compound & space group & functional & result \\
\hline
RuLuCa$_2$O$_6$ & P2$_1$/c, no. 14 & DFT-r2SCAN & one-dimensional rms displacement of Ca atoms at 298 K 0.085 Å; one-dimensional rms displacement of Lu atoms at 298 K 0.062 Å; one-dimensional rms displacement of Ru atoms at 298 K 0.053 Å; one-dimensional rms displacement of O atoms at 298 K 0.083 Å \\
In$_8$PtO$_8$ & Fm$\bar{3}$m, no. 225 & DFT-r2SCAN & one-dimensional rms displacement of Pt atoms at 298 K 0.063 Å; one-dimensional rms displacement of In atoms at 298 K 0.076 Å; one-dimensional rms displacement of O atoms at 298 K 0.083 Å \\
CuAl2Cr3Se8 & R3m & DFT-r2SCAN & one-dimensional rms displacement of Cu atoms at 298 K 0.105 Å; one-dimensional rms displacement of Al atoms at 298 K 0.089 Å; one-dimensional rms displacement of Cr atoms at 298 K 0.079 Å; one-dimensional rms displacement of Se atoms at 298 K 0.082 Å \\
SnSi$_2$S$_6$ & C2/c, no. 15 & DFT-r2SCAN & one-dimensional rms displacement of Sn atoms at 298 K 0.110 Å; one-dimensional rms displacement of Si atoms at 298 K 0.100 Å; one-dimensional rms displacement of S atoms at 298 K 0.127 Å \\